First-principles data

At the r²SCAN+rVV10 level, a shorted capacitor of wurtzite Al0.67Sc0.33N (0001) between Al(111) electrodes (8 cation planes thick, ordered alloy with zigzag chains of the rarer cation, fcc Al strained to fit the film, abrupt single-domain model, with 1/3 N removed for each outermost cation at its top interface, polarized away from the top interface, at the interface that the polarization points toward) (remark: not checked against measurements) shows an areal density of contacts from the film's Al to the electrode's Al of 3.6 per nm², a shortest length of contacts from the film's Al to the electrode's Al of 2.75 Å, a mean length of contacts from the film's Al to the electrode's Al of 2.75 Å, an areal density of contacts from the film's Sc to the electrode's Al of 10.9 per nm², a shortest length of contacts from the film's Sc to the electrode's Al of 3.05 Å and a mean length of contacts from the film's Sc to the electrode's Al of 3.12 Å.